Computed values

- Pd3Be (space group Cmcm): RPBE (remark: not checked against measurements) electron-phonon coupling constant λ 0.140, transport electron-phonon coupling constant λ_tr (along a) 0.127, transport electron-phonon coupling constant λ_tr (along b) 0.135, transport electron-phonon coupling constant λ_tr (along c) 0.150, logarithmic average phonon energy ω_log 13.3 meV